First-principles data

## Sc2Mg3Sn3 (space group P63/mcm, hexagonal), (10-10) slab
r²SCAN results
E_vac − EF: 3.59 eV

## Y2BiO (space group P4/nmm, tetragonal), (001) slab
r²SCAN results
E_vac − EF: 2.46 eV

## La2PbSb3Se2 (space group C2/m, monoclinic), (001) slab
r2SCAN+rVV10 results
E_vac − EF: 4.06 eV

## Rb2Na (space group P63/mmc, hexagonal), (10-10) slab, alternative slab cut
r2SCAN+rVV10 results
E_vac − EF: 2.16 eV

## Zr2RuPd2 (space group I4/mmm, tetragonal), (001) slab
r²SCAN results
E_vac − EF: 4.58 eV

## NiPtCuIn (space group Pmmm), (111) surface, no spin
r²SCAN results
E_vac − EF: 4.75 eV

## ScWC2 (space group P63/mmc, hexagonal), (10-14) slab
r²SCAN results
E_vac − EF: 4.20 eV

## SrNi3In2 (space group P6/mmm, hexagonal), (20-21) slab, spin polarisation off
r²SCAN results
E_vac − EF: 3.86 eV

## AcNiC2 (space group P4/nmm, tetragonal), (111) slab, spin polarisation off
r²SCAN results
E_vac − EF: 2.26 eV

## TaMo2SnN (space group P4/nmm), (001) surface
r²SCAN results
E_vac − EF: 4.95 eV

## Sc2FeRu2Al (space group Cmcm, orthorhombic), (110) slab
r²SCAN results
E_vac − EF: 3.70 eV

## Ni12Cu2Al13Ge2 (space group P-3m1), (0001) surface, no spin
r²SCAN results
E_vac − EF: 5.06 eV

## Pt2Bi3 (space group R-3), (0001) surface
r²SCAN results
E_vac − EF: 4.20 eV

## NaCeZr2N4 (space group R-3m, rhombohedral), (01-18) slab
GGA-PBEsol results
E_vac − EF: 2.56 eV

## Ti2C (space group P-3m1), (01-12) surface
r²SCAN results
E_vac − EF: 3.56 eV

## Ta2Co2GaSb (space group P-4m2), (112) surface, no spin
r2SCAN+rVV10 results
E_vac − EF: 4.50 eV

## NiTlBi2 (space group Pnma, orthorhombic), (101) slab, spin polarisation off
r²SCAN results
E_vac − EF: 3.72 eV

## ZrGa2Al (space group P4/mmm, tetragonal), (211) slab
r²SCAN results
E_vac − EF: 4.13 eV

## Fe22GaB6 (space group Fm-3m), (111) surface
r²SCAN results
E_vac − EF: 4.09 eV

## YHgHf2N2 (space group P63/mmc), (10-10) surface
r²SCAN results
E_vac − EF: 3.53 eV

## Ta3Sn2C2 (space group P63/mmc, hexagonal), (0001) slab
r²SCAN results
E_vac − EF: 4.95 eV

## Ag3Br4 (space group R-3m), (11-20) surface
r2SCAN+rVV10 results
E_vac − EF: 6.39 eV

## YNi4P4 (space group P4/mmm, tetragonal), (103) slab, spin polarisation off
r²SCAN results
E_vac − EF: 4.41 eV

## LiNiAl2 (space group P63/mmc, hexagonal), (21-30) slab, spin polarisation off
r²SCAN results
E_vac − EF: 3.74 eV

## Ta2B2C (space group R-3m, rhombohedral), (01-15) slab
r²SCAN results
E_vac − EF: 4.10 eV

## YPd4HgCd (space group Cmmm, orthorhombic), (010) slab
LDA results
E_vac − EF: 4.65 eV

## SmAu2Si2 (space group I4/mmm, tetragonal), (101) slab
r²SCAN results
E_vac − EF: 3.27 eV

## FeB-type LaSi (space group Pnma, orthorhombic), (010) slab
r2SCAN+rVV10 results
E_vac − EF: 2.92 eV

## Sc2WC2 (space group C2/c, monoclinic), (10-1) slab
r²SCAN results
E_vac − EF: 3.52 eV

## Ti2ReBe (space group P4/mmm), (110) surface
r²SCAN results
E_vac − EF: 4.71 eV

## Zr12C8S5 (space group R3m, rhombohedral), (0001) slab
r²SCAN results
E_vac − EF: 6.67 eV

## Pt3PbSb2 (space group Cmcm, orthorhombic), (010) slab
r²SCAN results
E_vac − EF: 4.67 eV